Calculated properties

Formula & Method & Segregation energy from the bulk [eV] \\
\hline
In-doped a-Ti$_{0.33}$(Si,Ge)0.67/Si$_{0.5}$Ge$_{0.5}$ interface (sample 2, dopant on Si site 2 in layer 1, coordination 1 Ti + 2 Ge + 2 Si) & PET-MAD (a learned potential, unrelaxed) & -0.158 \\